Computed values

Crystal  Symmetry  Method  Result
Zr3NiIr2GaAl2  Amm2  r2SCAN  resistivity times mean free path along worst axis 68.5 ×10⁻¹⁶ Ω m²
La2Rh9B6  #191  r2SCAN  resistivity times mean free path along worst axis 28.9 ×10⁻¹⁶ Ω m²
Ba3InSn8  #156  r2SCAN  resistivity times mean free path along worst axis 55.3 ×10⁻¹⁶ Ω m²
Ba5Ga2Sb  #140  r2SCAN  resistivity times mean free path along worst axis 151 ×10⁻¹⁶ Ω m²; spin polarisation of current 4 %
V4Fe3Ru  P4/mmm  r2SCAN  resistivity times mean free path along worst axis 9.80 ×10⁻¹⁶ Ω m²; spin polarisation of current 27 %
ordered Ga0.75Al0.25  #139  r2SCAN  resistivity times mean free path along worst axis 5.97 ×10⁻¹⁶ Ω m²
Ti8VGe2  #12  r2SCAN  resistivity times mean free path along worst axis 42.7 ×10⁻¹⁶ Ω m²
CuTaNbTe4  #6  r2SCAN  resistivity times mean free path along worst axis 83.4 ×10⁻¹⁶ Ω m²
Sc3Ga4Al2  #12  r2SCAN  resistivity times mean free path along worst axis 24.1 ×10⁻¹⁶ Ω m²
TiMo2Ga  Ama2  r2SCAN  resistivity times mean free path along worst axis 16.2 ×10⁻¹⁶ Ω m²
Sc4Pd2Cu3  C2/m  r2SCAN  resistivity times mean free path along worst axis 16.2 ×10⁻¹⁶ Ω m²
MnRu3Ga2  #65  r2SCAN  resistivity times mean free path along worst axis 25.3 ×10⁻¹⁶ Ω m²; spin polarisation of current -24 %
La2RhPt3Al4  P-4m2  r2SCAN  resistivity times mean free path along worst axis 30.0 ×10⁻¹⁶ Ω m²
Ta3W  #10  r2SCAN  resistivity times mean free path along worst axis 7.05 ×10⁻¹⁶ Ω m²
WCoRuIr  #47  r2SCAN  resistivity times mean free path along worst axis 20.2 ×10⁻¹⁶ Ω m²
Ba2NiSbN  #123  r2SCAN+rVV10  resistivity times mean free path along worst axis 431 ×10⁻¹⁶ Ω m²
LaRh2SnGe  P4/nmm  r2SCAN  resistivity times mean free path along worst axis 26.3 ×10⁻¹⁶ Ω m²
CeNi4B  P6/mmm  r2SCAN  resistivity times mean free path along worst axis 25.3 ×10⁻¹⁶ Ω m²
FeRhIr  P3m1  r2SCAN  resistivity times mean free path along worst axis 16.8 ×10⁻¹⁶ Ω m²
PtAg4Zn5  #123  r2SCAN  resistivity times mean free path along worst axis 10.2 ×10⁻¹⁶ Ω m²
Hf5Ga3S  #193  r2SCAN  resistivity times mean free path along worst axis 28.3 ×10⁻¹⁶ Ω m²
Pd5Zn2As  #55  r2SCAN  resistivity times mean free path along worst axis 29.5 ×10⁻¹⁶ Ω m²
Ag5PdTe6  #12  r2SCAN+rVV10  resistivity times mean free path along worst axis 25.2 ×10⁻¹⁶ Ω m²
SrZnAl  Pnma  r2SCAN  resistivity times mean free path along worst axis 29.6 ×10⁻¹⁶ Ω m²